At the DFT-r2SCAN level, ScFeAl5 intermetallic (P4/mmm) shows an E_f of -0.37 eV/atom.

At the DFT-r2SCAN level, LaY5Al6 intermetallic (Immm) shows an E_f of -0.42 eV/atom.

At the DFT-r2SCAN level, La9Mg2In intermetallic (P4/mmm) shows an E_f of -0.10 eV/atom.

At the DFT-r2SCAN level, In9Sn2Bi (P4/mmm) shows an E_f of 0.06 eV/atom.

At the DFT-r2SCAN level, K2Os(OH)6 (P-1) shows an E_f of -1.24 eV/atom.

According to DFT-r2SCAN, Pd8Zn2Si (Immm) has an E_f of -0.42 eV/atom.

According to r2SCAN+rVV10, aluminum selenide (Al2Se5) (I4/m) has an E_f of -0.66 eV/atom.

According to DFT-r2SCAN, scheelite-type HoVO4 has an E_f of -3.30 eV/atom.